Computed values

We ran hybrid DFT (HSE06) on Cs₂MoSiN₄ (F-43m, No. 216) and found that its magnetic moment is 0.0 μB per atom.

We ran DFT-PBEsol on SrPo₄Te₃ (Pm-3m, No. 221) and found that its magnetic moment is 0.0 μB per atom.

We ran DFT (r2SCAN) on Ti₂MnNi₃Sb₃ (Amm2, No. 38) (remark: the magnetic order is undecided) and found that its magnetic moment is 0.0 μB per atom.

When CaZn₂Ga₂Ge₂ (P-3m1, No. 164) is calculated with DFT-PBEsol, the magnetic moment is 0.0 μB per atom.

We ran rev-vdW-DF2 on zirconium molybdate (C2/m, No. 12) and found that its magnetic moment is 0.0 μB per atom.

When NdZnSi (P-6m2, No. 187) is calculated with DFT (r2SCAN) (remark: 4f moments left out), the magnetic moment is 0.0 μB per atom.

When BaBC7 (Amm2) is calculated with DFT (r2SCAN), the magnetic moment is 0.0 μB per atom.

We ran DFT (r2SCAN) on Na₄TeO₅ (P-1, No. 2) and found that its magnetic moment is 0.0 μB per atom.